Computed values

amorphous InGaZnO4 quenched at 3 K/ps, O atom (neighbours In at 2.02 Å (which has 5 O), In at 2.05 Å (5 O), In at 2.17 Å (5 O); 2.24 Å from the defect) at an O vacancy (charge +2; the missing O was bonded to 3 In; nearest metals In at 2.3 Å, In at 2.6 Å, In at 2.7 Å, Ga at 2.8 Å and Ga at 3.1 Å), 1 eV broadening, energy scale calibrated to ZnO's measured peak by LAK with a full core hole on r²SCAN geometries (remark: such values missed their lab check; a learned potential made the glass) -> O K-edge onset energy (σ = 0.25 Mb) 531.10 eV, center of gravity of the O K-edge absorption from 528 to 548 eV 538.23 eV, O K-edge XAS peak position (1st of 3 peaks) 532.7 eV, energy of the 2nd of 3 peaks in the O K-edge XANES 536.5 eV, oxygen K-edge NEXAFS peak position (3rd peak out of 3) 538.1 eV
oxygen interstitial in an amorphous Al2O3 capacitor stack with Mo(110) electrodes, 1.3 Å from the electrode's outer plane at interface 2, 8.9×10¹³ per cm² by PBEsol (remark: one site in one model) -> number of electrons transferred from the defect to the electrode (Bader) -0.93, Bader charge on O -1.23 e
gaseous BCl2(O2CH)⁻, doublet, anion of: dichloro(formato)borane by ωB97X-D3(BJ) -> B Hirshfeld charge 0.14 e, Hirshfeld charge q(Cl) per atom -0.26 e, Hirshfeld charge on the formato ligand -0.61 e, Hirshfeld spin population on the B atom 0.03, Hirshfeld spin population on each Cl atom 0.00, Hirshfeld spin population on the formato ligand 0.95
gaseous Mo(CO)(N2)⁻, quartet, anion of: carbonyl(dinitrogen)molybdenum by ωB97X-D3(BJ) (remark: a ground state's spin is unsure) -> Mo–C interatomic distance 1.963 Å, molybdenum–nitrogen distance (centre to ligand) 2.042 Å, ∠C–Mo–N 180 deg
tetragonal P42/nmc ZrO2 with Ta substituting 12.5% of the cation sites and N substituting 6.25% of the anion sites, stress-free, one quasi-random Zr28Ta4O60N4 cell by PBEsol (remark: the same calculation in r2SCAN+rVV10 missed its lab check) -> mean static relative permittivity at constant strain 51.0, minimum principal static dielectric constant (clamped, constant strain) 21.1, second-largest principal static permittivity at constant strain 59.1, largest principal static dielectric constant at fixed strain 72.8
OH-terminated amorphous SiO2 (4.1 OH/nm²), reaction O-H* + (O)2MoCl3* → (O)3MoCl2* + HCl (later ligand exchange; following O-H* + MoCl5 → O-MoCl4* + HCl and then O-H* + O-MoCl4* → (O)2MoCl3* + HCl; the grafted Mo is bonded to two O of the surface), 1.45 nm² cell by transition-state theory on HSE06-D3(BJ)//r²SCAN+rVV10 (remark: r2SCAN+rVV10 missed its lab check on barriers; one patch of a glass that a learned potential made; the products lie above the transition state) -> log10 of the rate constant in s⁻¹ at 100 °C -0.4, log10 of the rate constant in s⁻¹ at 200 °C 2.1, log10 of the rate constant in s⁻¹ at 300 °C 3.7, log10 of the rate constant in s⁻¹ at 400 °C 4.9
CHNH2* → CNH2* + H* on Ni(111) by harmonic transition-state theory on RPBE//rev-vdW-DF2 -> log10(kf/s⁻¹) at 200 °C 13.0, log10(kf/s⁻¹) at 300 °C 13.1, log10(kf/s⁻¹) at 400 °C 13.1, common logarithm of the rate constant of the back reaction in s⁻¹ per site, at 300 °C and unit coverages 4.7
a-HfO2 surface, F surface density 6.7 nm⁻², ligand transfer F* + Si(CH3)4 → CH3* + SiF(CH3)3, which hands CH3 to a top Hf atom (originally bonded to 5 F and 1 O), 1.19 nm² cell by r²SCAN+rVV10 (remark: not checked against measurements; one patch of a glass that a learned potential made; the surface is metastable, as it has a lower form) -> binding energy of the reactant on the surface before reaction (negative if bound) -0.67 eV, energy of reaction between the separated reactants and the separated products 0.65 eV, ΔE from separated reactants to adsorbed products, prior to desorption 0.22 eV, energy change on desorption of the gaseous product 0.43 eV
Ti adatom on free-standing monolayer h-BN by dielectric-dependent range-separated hybrid r²SCAN (remark: the conduction band edge is a weakly bound state; such values missed their lab check) -> double donor level (2+/+) below Ec 7.75 eV, donor level (+/0) below Ec 4.02 eV
β-silicon nitride, Cr-on-Si substitution, charge 0, spin 1, about Cs symmetry, nucleus: Si with 4 N at 1.73 to 1.74 Å, 3.12 Å from the atom with the most spin, mean of 2 alike by HSE06 -> site spin magnetisation (Voronoi-cell integration) 0.007 electrons, s contribution to the site's PAW-sphere spin magnetisation 0.002 electrons, p-orbital spin population in the atom's PAW sphere 0.004 electrons, integrated d spin density inside the atomic PAW sphere 0.001 electrons
P21/c ZrO2 with 6.25% of the cations replaced by Ag, charge-balanced by O vacancies at 4.69% site concentration, stress-free, one quasi-random Zr30Ag2O61 cell by r²SCAN+rVV10 (remark: not checked against measurements) -> mean optical dielectric constant 4.86
monolayer of SnTe isostructural with SnS, at -2% strain along the zigzag axis with the other axis held, relaxed from a polar start by r²SCAN+rVV10 (remark: not checked against measurements) -> 2D membrane stress in the armchair (AC) direction (+ tensile, − compressive) -0.39 N/m, 2D stress in the zigzag direction (tensile positive) -0.92 N/m